DFT results

We ran r2SCAN+rVV10 on an O atom (in CH5O3Si; bonded to 2 O) of the adsorbed product of the step O-SiH2Me* + O3 → O-SiHMe(OOOH)* (earlier: SiH3Me binds at O-H and loses H as H2) on silanol-terminated SiO2 (α-cristobalite, (101) face) with 4.9 single ≡Si–OH sites per nm² (adsorbate coverage of 0.61 per nm²) (remark: the product may have lower forms) and found that its length of the shortest oxygen–oxygen bond is 1.42 Å, its largest bond length d(O–O) is 1.46 Å and its height along the surface normal, measured from the adsorbate-free slab's topmost heavy atom is 2.4 Å.